DFT results

formula, space group, method, result
marcasite-type ruthenium diantimonide, -, r²SCAN, elastic constant C11 251 GPa; elastic constant C12 85.4 GPa; elastic constant C13 79.0 GPa; elastic constant C22 296 GPa; elastic constant C23 34.3 GPa; elastic constant C33 207 GPa
K3 O7 Si2 Sm1, No. 193, r²SCAN, elastic constant C11 142 GPa; elastic constant C12 66.5 GPa; elastic constant C13 56.7 GPa; elastic constant C33 166 GPa; elastic constant C44 44.9 GPa
La2RuIr3Ga4, P-4m2, r²SCAN, elastic constant C11 195 GPa; elastic constant C12 90.9 GPa; elastic constant C13 120 GPa; elastic constant C33 189 GPa; elastic constant C44 27.3 GPa; elastic constant C66 32.6 GPa
Ca4 S5 Y1, No. 139, r²SCAN, elastic constant C11 129 GPa; elastic constant C12 55.7 GPa; elastic constant C13 23.3 GPa; elastic constant C33 153 GPa; elastic constant C44 37.4 GPa; elastic constant C66 68.6 GPa
Li13Si4, Pbam, r²SCAN, elastic constant C44 23.1 GPa; elastic constant C55 25.5 GPa; elastic constant C66 29.8 GPa
Ga3 In1 O6, No. 2, r²SCAN, elastic constant C24 16.1 GPa; elastic constant C25 0.0 GPa; elastic constant C26 2.1 GPa; elastic constant C34 -1.0 GPa; elastic constant C35 -1.6 GPa; elastic constant C36 1.7 GPa
Ta5W4, I4/mmm, r²SCAN, elastic constant C11 356 GPa; elastic constant C12 185 GPa; elastic constant C13 200 GPa; elastic constant C33 354 GPa; elastic constant C44 62.1 GPa; elastic constant C66 62.3 GPa
InGeTe2, R-3m, r2SCAN+rVV10, elastic constant C11 83.8 GPa; elastic constant C12 33.4 GPa; elastic constant C13 41.1 GPa; elastic constant C33 74.8 GPa; elastic constant C44 32.5 GPa; elastic constant C14 12.1 GPa